Simulation summary

| formula | space group | method | remark | result |
|---|---|---|---|---|
| HfTiRh | P4/mmm, tetragonal | r²SCAN | - | mean Bader charge (Hf) 0.60 e; mean Bader charge (Ti) 1.00 e; mean Bader charge (Rh) -1.60 e |
| C<sub>12</sub>H<sub>20</sub>Si<sub>2</sub> | C222<sub>1</sub>, orthorhombic | r2SCAN+rVV10 shifted to the HSE06 gap | - | onset of direct absorption at 1 per μm 6.14 eV; calculated onset above band gap 0.09 eV; onset of direct absorption at 10 per μm 6.39 eV; direct absorption at 589 nm 0.00 per μm; efficiency of an ideal solar cell 0.5 μm thick by direct absorption 0.0 % |
| SrSc2Ir9 | R-3m | r²SCAN | - | field gradient Vzz (Sr) 6.57 ×10²¹ V/m²; field gradient's asymmetry (Sr) 0.00; quadrupole coupling size (Sr) 48.4 MHz; highest NQR line (Sr) 8.07 MHz; field gradient Vzz (Sc) 1.44 ×10²¹ V/m²; field gradient's asymmetry (Sc) 0.00 |
| Gd3O4Br | Cmcm | r²SCAN | - | net magnetic moment 0.00 μB per atom |
| PbReO<sub>4</sub>I | Pmn2<sub>1</sub>, orthorhombic | r²SCAN | - | calculated least direct gap 2.48 eV; calculated band gap with spin-orbit coupling 1.98 eV |
| C<sub>15</sub>H<sub>18</sub>N<sub>2</sub>O<sub>2</sub>S | P-1, triclinic | r2SCAN+rVV10 | - | energy above hull 171 meV/atom; cohesive energy 4.79 eV/atom; density 1.45 g/cm³ |
| Ta<sub>2</sub>CuP | P2<sub>1</sub>/m, monoclinic | r²SCAN | - | permittivity at 633 nm (ε1) 4.6; permittivity at 633 nm (ε2) 22 |
| Mg<sub>4</sub>Ga<sub>2</sub>Al<sub>5</sub> | P2/m, monoclinic | r²SCAN | - | unscreened plasma energy of free electrons 7.58 eV; least unscreened plasma energy over polarisations 7.22 eV; lowest plasmon 13.87 eV; plasmonic quality −ε1/ε2 at 633 nm 1.4; sunlight absorbed by an opaque piece 15 %; daylight through a 10 nm film 13 % |
| La<sub>2</sub>Cu<sub>3</sub>AuGe<sub>4</sub> | P-4m2, tetragonal | r²SCAN | - | bulk modulus 102 GPa |
| K<sub>3</sub>Al<sub>2</sub>Bi<sub>3</sub> | Cmcm, orthorhombic | r2SCAN+rVV10 | - | electron mass (along c) 0.28 m_e; electron mass (along a) 0.46 m_e; electron mass (along b) 2.1 m_e |
| Au<sub>2</sub>GeP<sub>2</sub> | C2/m, monoclinic | r²SCAN | - | permittivity at 633 nm (ε1) 8.6; permittivity at 633 nm (ε2) 15 |
| Zr2GaSi | P21/m | r²SCAN | - | interband ε2 (3 eV) 14; interband ε2 (5 eV) 9.3 |
| MgAg2Ga | P63/mmc | r²SCAN | - | resistivity times mean free path along worst axis 20.9 ×10⁻¹⁶ Ω m² |
| Sr<sub>2</sub>AgIrO<sub>6</sub> | P-1, triclinic | r²SCAN | - | hole mass (at 3° from c) 1.5 m_e; hole mass (at 5° from [1−10]) 4.5 m_e; hole mass (at 3° from [110]) 26 m_e |
| TaAgAu | P4/nmm, tetragonal | r²SCAN | - | interband ε2 (0.5 eV) 37; interband ε2 (0.75 eV) 60; interband ε2 (1 eV) 51; interband ε2 (1.25 eV) 39; interband ε2 (1.5 eV) 36; interband ε2 (2 eV) 15 |
| Ba<sub>8</sub>PdZn<sub>2</sub> | C2/m, monoclinic | r2SCAN+rVV10 | - | nearest neighbours (Zn–Zn) 2.85 Å; nearest neighbours (Ba–Pd) 3.06 Å; nearest neighbours (Ba–Zn) 3.34 Å |
| Mg<sub>2</sub>AgGe | P4/mmm, tetragonal | r²SCAN | - | states at the Fermi level 0.28 per eV per atom |
| Rb<sub>3</sub>K<sub>2</sub>TlCl<sub>6</sub> | C2/m, monoclinic | r2SCAN+rVV10 | - | nearest neighbours (K–Cl) 3.14 Å; nearest neighbours (Tl–Cl) 3.19 Å; nearest neighbours (Rb–Cl) 3.23 Å |
| RbKPoSe<sub>4</sub> | Cm, monoclinic | HSE | - | calculated band gap 1.54 eV |
| NaAtO3 | Pnma | r²SCAN | - | formation energy -0.93 eV per atom |
| La<sub>3</sub>TiBi<sub>5</sub> | P6<sub>3</sub>/mcm, hexagonal | r2SCAN+rVV10 | - | states at Fermi level with spin-orbit coupling 0.34 per eV per atom |
| Ca<sub>2</sub>AgNi<sub>2</sub>V<sub>3</sub>O<sub>12</sub> | I4<sub>1</sub>/acd, tetragonal | r2SCAN+U | - | formation energy -2.32 eV per atom |
| Ba<sub>4</sub>In<sub>3</sub>Ge | Pmm2, orthorhombic | r²SCAN | metallic, and in good metals electrons carry most of the heat | bulk over shear modulus 1.76; longitudinal sound speed 2.97 km/s; transverse sound speed 1.69 km/s; mean sound speed 1.88 km/s; Debye temperature 164 K; minimum lattice thermal conductivity 0.30 W/(m K) |
| MgPtCuIn | F-43m | r²SCAN | - | volume 16.2 Å³ per atom |
| Zr<sub>3</sub>Zn<sub>4</sub>Ga<sub>2</sub> | C2/m, monoclinic | r²SCAN | metallic, and in good metals electrons carry most of the heat | bulk over shear modulus 1.40; longitudinal sound speed 5.66 km/s; transverse sound speed 3.42 km/s; mean sound speed 3.78 km/s; Debye temperature 437 K; minimum lattice thermal conductivity 1.0 W/(m K) |
| Y<sub>4</sub>SnGeN | Cmcm, orthorhombic | r²SCAN | - | field gradient Vzz (N) 3.75 ×10²¹ V/m²; field gradient's asymmetry (N) 0.00; quadrupole coupling size (N) 1.85 MHz; highest NQR line (N) 1.39 MHz |
| Ti<sub>2</sub>PdN | P6<sub>3</sub>/mmc, hexagonal | r²SCAN | - | unscreened plasma energy of free electrons 3.97 eV; least unscreened plasma energy over polarisations 3.56 eV; lowest plasmon 11.69 eV; plasmonic quality −ε1/ε2 at 633 nm 0.31; sunlight absorbed by an opaque piece 41 %; daylight through a 10 nm film 29 % |
| scandium gold nitride (Sc3AuN) | Imma | r²SCAN | - | states at the Fermi level 0.73 per eV per atom |
| Ni2PdCu | P4/mmm | r²SCAN | - | mean Bader charge (Ni) 0.12 e; mean Bader charge (Pd) -0.39 e; mean Bader charge (Cu) 0.15 e |
| CsLiY2O4 | Cmcm | r²SCAN | - | formation energy -3.03 eV per atom |
| RbTlAgCl<sub>6</sub> | C2, monoclinic | HSE | - | calculated least direct gap 1.72 eV; calculated band gap with spin-orbit coupling 1.65 eV |
| Ag<sub>5</sub>Al<sub>3</sub> | P-1, triclinic | r²SCAN | - | formation energy -0.03 eV per atom |